Computed values

## elemental ruthenium (space group P6_3/mmc), atomic bromine adsorbed on the (0001) surface, close-packed type A step with a fourfold microfacet, unreconstructed (01-19) vicinal slab, step types alternating between A and B, terraces of mean width 10.5 Å, 8.1 Å of step length per Br atom
RPBE on rescaled PBEsol geometries results
remark: the same calculation in r2SCAN+rVV10 missed its lab check
terrace-to-step segregation energy (lowest-energy site on each, positive for enrichment at steps): 0.29 eV
change in step energy per unit length on moving Br from the terrace to the step: -36 meV/Å
log10 of the step-to-terrace site occupancy ratio (most stable site of each, dilute Boltzmann estimate at 25 °C): 4.9
log10 of the step-to-terrace site occupancy ratio (most stable site of each, dilute Boltzmann estimate at 200 °C): 3.1
log10 of the step-to-terrace site occupancy ratio (most stable site of each, dilute Boltzmann estimate at 400 °C): 2.2